compound	symmetry	system	method	remark	result
reaction Ir(C2H4)2(Cp)* → Ir(C2H4)(Cp)* + C2H4* on Ir(111) precovered with 1.9 (Cp) per nm²	-	simulation cell of 1.61 nm² in the surface plane	rev-vdW-DF2	the layer has a lower arrangement that the search missed; the barrier may be too high, as the path starts above the reactants' lowest state	Ir-C distance in the transition state (breaking bond) 2.34 Å; magnitude of the transition state's imaginary frequency (rigid slab) 80 cm-1; net Bader charge on the adsorbate in the transition state 0.35 e; zero-point correction to the forward barrier -0.10 eV
TaSi2	P6222, No. 180	Re solute, Δμi ≤ 0 and vacancy E_f ≥ 0 as the only bounds on the rich limits, no limits from other compounds	r²SCAN	this method missed its lab check; this route is in doubt	equilibrium activation energy of diffusion by Ta vacancies, from its most stable site (Ta-rich) 8.99 eV; equilibrium activation energy of diffusion by Ta vacancies, from its most stable site (Si-rich) 7.61 eV
gas-phase dissociative electron attachment e⁻ + Ru(allyl)Br(CO) → Ru(allyl)(CO) + Br⁻	-	-	CCSD(T)//ωB97X-D3(BJ)	not checked against measurements; some of this molecule's thresholds have a large triples correction	thermochemical threshold energy at 0 K 0.35 eV
H_i in a-In-Sn-O (In:Sn = 5:1)	-	155-atom supercell, sample 1	DD-PBE0 + transition-state theory with r2SCAN prefactors	a learned potential made the glass; the activation energy is too high, to judge by measurements on In-Ga-Zn oxides	log10 of the defect's diffusivity in cm²/s (charge +1, at 100 °C) -19.3; log10 of the defect's diffusivity in cm²/s (charge +1, at 200 °C) -15.8; log10 of the defect's diffusivity in cm²/s (charge +1, at 300 °C) -13.4; log10 of the defect's diffusivity in cm²/s (charge +1, at 400 °C) -11.7
hydroxyl-terminated hexagonal La2O3(0001) with a surface OH density of 10.0 nm⁻²	-	surface O atom (bonded to 3 La, and to Al of the adsorbate; 0.8 Å below the adsorbate-free surface's top heavy atom) beside the adsorbed product of the step O-AlEt2* + H2O → O-AlEt(OH)* + C2H6 (earlier: AlEt3 monomer binds at O-H and loses Et as C2H6), coverage 0.83 × 10¹⁴ cm⁻²	r2SCAN ΔSCF on r2SCAN+rVV10 geometries	its lab check passed, but had no case like this; one of several forms of this termination; the surface is metastable, as it has a lower form; the product may have lower forms; a little less sure, as it converged slowly	core-level O 1s binding energy (from the vacuum level of the adsorbate-free surface, calibrated to one measured line) 532.88 eV
monoclinic HfO2	P21/c	Mg on Hf's site next to a vacancy of O, on the O site with 3 Hf neighbours at a mean 2.08 Å, net spin 1 μB at charge +1 and 0 μB at charge 0	HISS	one charge is never the lowest (negative U)	mass-weighted displacement ΔQ between the charge states (+1/0) 3.40 amu^½ Å; largest displacement of an atom between the charge states (+1/0) 0.24 Å
amorphous In-Ga-Zn-O (In:Ga:Zn = 2:1:2)	-	O atom (bonded to 2 In, 1 Ga and 1 Zn; 3.39 Å from the defect) at an O vacancy holding one H (charge -1; as H on metal; the missing O was bonded to 3 In and 1 Ga; nearest metals Ga at 1.8 Å, In at 2.2 Å, In at 2.4 Å, In at 2.5 Å and Ga at 3.4 Å)	LAK on r2SCAN geometries	such values missed their lab check; a learned potential made the glass; it may ionize in a larger cell; metals trap two of the electrons, and in HSE06 such forms are almost never as stable as charge +1; the sign means little, as η is near 1	quadrupole coupling C_Q of ¹⁷O 1.32 MHz
gaseous BMe2(hfac)	-	name: (hexafluoroacetylacetonato)dimethylborane	B2GP-PLYP-D3(BJ)//ωB97X-D3(BJ)	not checked against measurements	vertical ionization energy 9.94 eV; adiabatic ionization energy 9.06 eV; vertical electron affinity 1.63 eV; adiabatic electron affinity 2.17 eV; anion vertical detachment energy 2.59 eV
amorphous Ga-Zn mixed oxide with a molar Ga-to-Zn ratio of 1:5	-	O atom (bonded to 4 Zn; 2.38 Å from the defect) at interstitial H (charge -1; as a hydroxyl; nearest metals Zn at 2.2 Å, Zn at 2.4 Å, Zn at 2.4 Å, Zn at 2.4 Å and Zn at 2.8 Å)	r²SCAN	not checked against measurements; a learned potential made the glass; it may ionize in a larger cell; metals trap two of the electrons, and in HSE06 such forms are almost never as stable as charge +1; includes a lasting rearrangement of the glass; without the cell's charged background, about 0.2 eV higher per unit of positive charge; with the core hole its sign may differ	initial-state O 1s binding-energy shift (relative to its element's mean in the defect-free film) -0.19 eV; initial-state O 1s binding-energy shift (relative to the same atom without the defect) -0.10 eV
Ni3Si	Pm-3m, No. 221	L1₂, (111) plane, [11-2] shear direction, other stresses zero	r²SCAN	past the first instability in r2SCAN	volume change (at 21% shear strain) 1.1 %
ZnO (P63mc) with Re on 2.78% of the Zn sites (1.2×10²¹ cm⁻³)	-	periodic array of neutral dopants, at the undoped r2SCAN lattice, site symmetry 1, no spin-orbit coupling	LAK on r2SCAN geometries	not checked against measurements; another form is close in energy, and other methods may prefer it	calculated mean energy of the second-lowest majority-spin Re d level in the gap (above the valence band edge) 1.06 eV; calculated bottom of the second-lowest majority-spin Re d level in the gap (above the valence band edge) 0.80 eV; calculated top of the second-lowest majority-spin Re d level in the gap (above the valence band edge) 1.19 eV; filling of the second-lowest majority-spin Re d level in the gap 100 %; share on Re of the second-lowest majority-spin Re d level in the gap 54 %
SF6 adsorbed on bare Ni(111)	-	coverage 1.20 per nm², reacted: split into SF3 (on Ni) and 3 × F (on Ni), 3 S-F bonds opened	r2SCAN+rVV10	this method missed its lab check; other products may be lower	reactive adsorption energy from the gas (negative if exothermic) -3.65 eV
the transition state of the gas-phase protolysis PtCl2(CO)2 + H2O2 → Pt(OOH)Cl(CO)2 + HCl	-	singlet path	ωB97X-D3(BJ)	-	magnitude of the imaginary frequency 115 cm-1; Cl-H distance (additional bond between the two reactants) 2.09 Å; Cl-H Mayer bond order (additional bond between the two reactants) 0.19; total Hirshfeld charge on the first reactant's atoms -0.04 e
amorphous In-Ga mixed oxide with a molar In-to-Ga ratio of 2:1	-	In atom (bonded to 6 O at 2.06 to 2.30 Å) (the higher in coupling of 2 such), pristine structure from quench run 7	LAK on r2SCAN geometries	such values missed their lab check, which had only other elements; a learned potential made the glass	quadrupole coupling C_Q of ¹¹⁵In -181 MHz
SiO2(101) (α-cristobalite, 4.9 single silanols/nm²)	-	band of the antisymmetric C-H stretch of CH3 bonded to Si (4 modes per cell) at the reacting site after the step O-H* + SiMe3(OEt) → O-SiMe2(OEt)* + CH4, lateral cell size 1.6 nm²	GGA-PBEsol	not checked against measurements; the product may have lower forms	infrared intensity (per cell, field normal to the surface) 4.1 km/mol
gas-phase dissociation Hf(NHMe)(NMe2)3⁻ → Hf(NMe2)3⁻ + NHMe	-	-	ωB97M-V//ωB97X-D3(BJ)	not checked against measurements; the ion is at best metastable	dissociation energy at 0 K 3.51 eV
SiH3CH3 on Si-terminated CoSi2(111) with 5.4 preadsorbed CH3 per nm²	-	simulation cell of 1.12 nm² in the surface plane	rev-vdW-DF2	the surface itself rearranges	C-H bond length within the adsorbate 1.10 Å; C-Si bond length within the adsorbate 1.88 Å; Si-H bond length within the adsorbate 1.50 Å
amorphous In-Ga oxide (In:Ga = 1:5)	-	Ga atom (bonded to 4 O; 3.68 Å from the defect) at an O vacancy holding one H (charge +1; as H on metal; the missing O was bonded to 1 In and 2 Ga; nearest metals Ga at 1.9 Å, Ga at 2.1 Å, In at 2.2 Å, Ga at 3.6 Å and Ga at 3.6 Å)	LAK on r2SCAN geometries	such values missed their lab check; a learned potential made the glass	quadrupole coupling C_Q of ⁷¹Ga 12.7 MHz
diamond cubic Si	Fd-3m	S on Si's site next to interstitial H, charge 0, spin 1/2, about C3v symmetry, nucleus: H with 1 Si at 1.52 Å, part of the defect, 5.9 Å from the atom with the most spin	DD-PBE0 on HSE06 geometries	the cell is far too small for this state	isotropic ¹H hyperfine coupling a 6.67 MHz; axial ¹H hyperfine coupling b (A∥ = a + 2b) 0.10 MHz; net spin on the atom (in its Voronoi cell) 0.004 electrons
GaAs (F-43m) with Hf on 1.56% of the Ga sites (3.4×10²⁰ cm⁻³)	-	periodic array of neutral dopants, at the undoped r2SCAN lattice, no spin-orbit coupling	LAK on r2SCAN geometries	not checked against measurements	mean energy of the minority-spin Hf d level in the conduction band (above the valence band edge) 2.09 eV; bottom of the minority-spin Hf d level in the conduction band (above the valence band edge) 1.91 eV; top of the minority-spin Hf d level in the conduction band (above the valence band edge) 2.24 eV; filling of the minority-spin Hf d level in the conduction band 0.0 %; share on Hf of the minority-spin Hf d level in the conduction band 41 %
layered hexagonal (held flat) GaN with Zn on 8.33% of the cation sites and Hf on 8.33% of the cation sites	-	clamped to the wurtzite phase's (0001) plane at 0% biaxial strain, one quasi-random Ga40Zn4Hf4N48 cell	r2SCAN+rVV10	-	volume per cation site 22.48 Å³; c/a ratio 1.555; mean in-plane stress (positive if tensile) -17.7 GPa
ZnO (space group P63mc) doped with 1.2×10²¹ cm⁻³ As (2.78% of the Zn sublattice)	-	periodic array of neutral dopants, at the undoped r2SCAN lattice, site symmetry m	r²SCAN	not checked against measurements; another form is close in energy, and other methods may prefer it	lattice strain along c if the cell were freed 0.245 %; lattice strain perpendicular to c if the cell were freed 0.342 %; linear lattice strain per dopant density 2.63 Å³; calculated change in the band gap from the dopants' lattice strain alone -0.013 eV
SiBrI3 adsorbed on Si-terminated C49-TiSi2(021) (axes a < c < b)	-	-	detailed balance with unit sticking on r2SCAN+rVV10//rev-vdW-DF2	the same calculation in rev-vdW-DF2 missed its lab check on binding energies; some starts fell apart, so it may be short-lived	log10 of the desorption rate constant in s⁻¹ (200 °C) 11.9; log10 of the desorption rate constant in s⁻¹ (300 °C) 12.8; log10 of the desorption rate constant in s⁻¹ (400 °C) 13.4
cleavage of iodine from surface-bound MoI4, with MoI3 and I both staying adsorbed, on Mo5Si3(110) terminated by silicon	-	-	optB88-vdW//rev-vdW-DF2	this method puts whole depositions too far uphill	reaction energy (each species adsorbed separately) -2.23 eV
gaseous MgCp(NHMe)	-	name: (cyclopentadienyl)(methylamido)magnesium	G0W0@ωB97X-D3(BJ)//ωB97X-D3(BJ)	-	binding energy of occupied level 1 (counted from the highest, with levels of like energy grouped) 7.8 eV
β-Ga2O3	C2/m, No. 12	silicon-magnesium pair (Si_Ga–Mg_Ga), net charge +1, electron spin 1/2, host Ga sites with 4 bonds to O averaging 1.84 Å and 6 averaging 2.00 Å, symmetry close to C1	PBEsol on HSE06 geometries	-	net spin on all the Ga atoms -0.02 electrons; net spin on all the Mg atoms 0.00 electrons; net spin on all the O atoms 1.02 electrons; net spin on all the Si atoms 0.00 electrons
the reaction CH3CH2OH* → CH3CHOH* + H* on Ru(0001) precovered with 0.6 cymene per nm²	-	1.59 nm² cell, cymene: p-cymene	RPBE//rev-vdW-DF2	not checked against measurements	reaction energy (each species adsorbed separately) 0.18 eV
V_O near the interface of orthorhombic HfO2 with its (100) face on amorphous SiO2	-	1.8 Å into the orthorhombic HfO2 from interface 1, total charge 0, reaction: the O vacancy + H2 → 2 H on its cations	HSE	one path at one site in one model; an end point may not be fully relaxed; more than one step, with one saddle converged; not checked against measurements	energy of the transition state relative to the neutral site alone and H2 in the gas 0.60 eV
Cu	Fm-3m, No. 225	solute element Pt at the (100)-oriented free surface, unreconstructed vicinal (9 -1 1) surface, steps along [011], terrace width 11.4 Å, one Pt per 7.6 Å of step length, Pt substituting for a surface-layer Cu atom at the foot of the step	GGA-PBEsol	converged only to about 0.04 eV	change in the work function from the clean surface's 0.08 eV
hydroxyl-terminated α-Al2O3(0001), 15.3 bridging OH per nm²	-	reaction O-AlEt2* + H2O2 → O-AlEt(OEt)* + H2O (oxidant's insertion; following O-H* + AlEt3 → O-AlEt2* + C2H6; the grafted Al is bonded to one O and one OH of the surface), 1.37 nm² slab cell	r2SCAN+rVV10	not checked against measurements	activation barrier (from the adsorbed state) 0.31 eV; transition-state energy (relative to the separated reactants) -0.56 eV; reverse barrier (from the adsorbed products) 4.44 eV; overall barrier (largest rise from any state to a later one, desorption included) 0.50 eV
bimolecular gas-phase exchange SiHCl3 + BBr3 → SiBrCl3 + BHBr2	-	-	transition-state theory with Eckart tunneling on CCSD(T)//ωB97X-D3(BJ)	not checked against measurements; its basis overbinds saddles with such heavy atoms, so the barrier is probably too low	log10 of the rate constant in cm³ molecule⁻¹ s⁻¹ (100 °C, high-pressure limit) -30.8; log10 of the rate constant in cm³ molecule⁻¹ s⁻¹ (200 °C, high-pressure limit) -27.5; log10 of the rate constant in cm³ molecule⁻¹ s⁻¹ (300 °C, high-pressure limit) -25.3; log10 of the rate constant in cm³ molecule⁻¹ s⁻¹ (400 °C, high-pressure limit) -23.8
amorphous Sc2O3	-	one triplet O2 molecule, at one cell's bottleneck, in a ring of 4 Sc and 4 O atoms, centred 1.84 Å from the nearest atom of the undisturbed glass, closest contact O to O 2.08 Å	PBE0-D3(BJ) on r2SCAN+rVV10 geometries	not checked against measurements; a learned potential made the glass; bonds of the glass change; the search can miss sites where the gas takes an electron or reacts; for the intact gas, which may also react with the glass; the gas is partly an ion, which semilocal DFT favours; some of the gas's spin passes to the glass; a lower path may be missing	barrier to permeation (highest point of the easiest path through the glass, relative to the free gas) 4.80 eV; barrier to diffusion (highest point of the easiest path through the glass, relative to the lowest site) 2.76 eV